Q: What does r²SCAN give for Zr4O7(O2) [#1]?
A: The clamped-ion permittivity ε_∞ computed with the r2SCAN functional is 4.96.

Task: estimate the r²SCAN result for PbHfO3 (lead hafnate) [#161].
Answer: clamped-ion permittivity ε_∞ computed with the r2SCAN functional 5.42

Q: What does r²SCAN give for ordered Mg0.5Zn0.5O [#26]?
A: The clamped-ion permittivity ε_∞ computed with the r2SCAN functional is 3.39.

Task: estimate the r²SCAN result for AgAl3Sb2Te2 [#115].
Answer: clamped-ion permittivity ε_∞ computed with the r2SCAN functional 8.79